Calculated properties

crystal & symmetry & case & method & remark & transition level above valence band (0/-3) [eV] & transition level below conduction band (0/-3) [eV] \\
\hline
O4SiZr & I41/amd & Ta on the Si site (Ta_{Si}) & DD-RSH-CAM & spin-orbit coupling matters here, and is left out; less sure for a partly filled d or f shell; the carriers may be the host's own; a charge may not be stable; this method missed its lab check & 7.11 & 0.89 \\